Computed values

| formula | space group | theory | formation energy [eV per atom] |
|---|---|---|---|
| FeRh2Ga | P4/mmm | DFT-PBEsol | -0.37 |